MgLuAlO$_4$ (magnesium lutetium aluminum oxide) (R3m, rhombohedral) by GGA-PBEsol (remark: without LO-TO splitting) => highest phonon wavenumber at q = 0 (without LO–TO splitting) 741 cm^-1
FeB (Cmcm), Mn substituting for Fe, 1 in 12 by LDA => average DOS within approximately ±0.4 eV of the Fermi level 0.809 states/eV per atom, spin polarisation near the Fermi level -45.79 %, total spin magnetic moment of the cell 13.02 μ_B, maximum atom-resolved spin moment 1.635 μ_B
La2CuAl3 (P63/mmc) by HISS => average DOS within approximately ±0.4 eV of the Fermi level 0.415 states/eV per atom
intermetallic Ti$_3$NbRu$_3$Co (Amm2, orthorhombic), neutral titanium vacancy (site 1 of 2), supercell of 32 atoms by r²SCAN => average DOS within approximately ±0.4 eV of the Fermi level 0.450 states/eV per atom, spin polarisation near the Fermi level 36.31 %, total spin magnetic moment of the cell 4.409 μ_B, maximum atom-resolved spin moment 1.568 μ_B
Sr$_3$In$_2$As$_4$ (strontium indium arsenide) (C2/m, monoclinic), neutral strontium vacancy (10-fold site), supercell of 27 atoms by r²SCAN => mean radial shift ⟨Δr⟩ of the defect's first neighbours (negative if inward) 0.041 Å, max. displacement of host atoms 0.135 Å
TiAl2 (I41/amd), Ni substituting for Al (next to 8 Al and 4 Ti), 1 in 16 by GGA-PBEsol => substitutional energy -0.10 eV
CsTlCu$_2$Cl$_4$ (cesium thallium copper chloride) (I222, orthorhombic), (100) surface, slab thickness = 11.1 Å by r²SCAN => theoretical lowest direct bandgap 2.993 eV
intermetallic Ti$_5$Ru$_4$Rh (P4/mmm, tetragonal), (110) surface, slab thickness = 8.6 Å by HSE12 => theoretical VBM–CBM gap 0.00 eV
RbAgS$_3$ (rubidium silver sulfide) (C2/c, monoclinic), (001) surface, slab thickness = 14.0 Å by PET-OMat-S (machine-learned potential) => γ$_{surf}$ 0.07 J m⁻²
NiCu4 (I4/m), (110) surface, 11.9 Å film by GGA-PBEsol => WF 4.53 eV
NaSO$_2$Br (P2$_1$/m, monoclinic), (010) surface, slab thickness = 5.5 Å by GGA-PBEsol => avg. NN distance r$_{NN}$ 1.894 Å, slab thickness d between the centres of the outermost atoms 4.014 Å, minimum interatomic distance 1.468 Å
In$_3$S$_4$ (indium sulfide) (C2/m, monoclinic) by LDA => average DOS within approximately ±0.4 eV of the Fermi level 0.183 states/eV per atom
intermetallic TaW$_4$Ir$_5$ (P4/mmm, tetragonal) by HSE (remark: doubtful: it includes the strain energy of another functional's geometry) => formation energy per atom -0.41 eV/atom
Hf$_3$GeO$_8$ (I-42m, tetragonal), lutetium on the hafnium site (8-fold site), 1 out of 12 by r²SCAN => theoretical largest E$_g$ near the Fermi energy 5.147 eV, theoretical HOMO-LUMO gap 0.000 eV
MgC$_2$ (magnesium carbide) (P4$_2$/mnm, tetragonal), beryllium on the magnesium site, with 25% beryllium by HSE (remark: doubtful: the cell's symmetry or starting geometry may have kept it from a lower structure) => theoretical largest E$_g$ near the Fermi energy 3.560 eV, theoretical HOMO-LUMO gap 3.560 eV
D019 Fe3Ge (P63/mmc), (10-10) surface, 8.8 Å film by HSE (remark: doubtful) => WF 4.52 eV
intermetallic FePt$_3$Cu$_2$ (Cmmm, orthorhombic), (010) surface, slab thickness = 5.8 Å by PET-OMat-S (machine-learned potential) => γ$_{surf}$ 1.94 J m⁻²
intermetallic SrGa$_2$Al$_6$ (P4/mmm, tetragonal) by r²SCAN+D3(BJ) => average DOS within approximately ±0.4 eV of the Fermi level 0.390 states/eV per atom
Sn2GeS2Se4, sheet by r²SCAN+D3(BJ) => conduction band minimum below the vacuum level 5.43 eV
Zn$_2$RhIr$_2$Y$_3$Mg (Amm2, orthorhombic), neutral antisite rhodium on the yttrium sublattice (site 1 of 2), supercell of 36 atoms by HISS => average DOS within approximately ±0.4 eV of the Fermi level 0.341 states/eV per atom
pyrite-type SnO$_2$ by HSE => theoretical VBM–CBM gap 2.53 eV; vs measured: SnO2 (rutile, P42/mnm): band gap 3.6 eV (direct, low temperature)
ZrNb$_2$Te$_6$ (zirconium niobium telluride) (C2/m, monoclinic) by rVV10 => theoretical VBM–CBM gap 0.00 eV
Zr3GeO8 (I-42m), Sr substituting for Zr (8-fold site), 1 in 6 by mBEEF => total spin magnetic moment of the cell 2 μ_B, maximum atom-resolved spin moment 0.335 μ_B
Hf$_2$TiNi$_4$Ge$_4$ (hafnium titanium nickel germanide) (Immm, orthorhombic), neutral antisite nickel on the germanium sublattice (9-fold site), 33-atom host supercell, chemical potentials taken from the elemental phases by r²SCAN+rVV10 => defect formation enthalpy ΔH$_f$ 1.99 eV